{"compound": "Ca4Bi2Te", "space_group": "Cc", "method": "r2SCAN+rVV10", "net magnetic moment μ [μ_B/atom]": 0.00}
{"compound": "UNi10Si2", "space_group": "P4/nmm", "method": "r2SCAN", "net magnetic moment μ [μ_B/atom]": 0.00}
{"compound": "Ba2Ag10S7", "space_group": "P1", "method": "r2SCAN", "net magnetic moment μ [μ_B/atom]": 0.00}
{"compound": "InSnF3", "space_group": "P4/nmm", "method": "optB86b-vdW", "net magnetic moment μ [μ_B/atom]": 0.00}
{"compound": "Yb2Th3", "space_group": "P-3m1", "method": "r2SCAN+rVV10", "net magnetic moment μ [μ_B/atom]": 0.00}
{"compound": "Cs2Pt2Pb", "space_group": "Immm", "method": "PBE", "net magnetic moment μ [μ_B/atom]": 0.00}
{"compound": "Rb3Cd2Cl7", "space_group": "I4/mmm", "method": "r2SCAN+rVV10", "net magnetic moment μ [μ_B/atom]": 0.00}
{"compound": "LiLaSiSe4", "space_group": "Ama2", "method": "r2SCAN+rVV10", "net magnetic moment μ [μ_B/atom]": 0.00}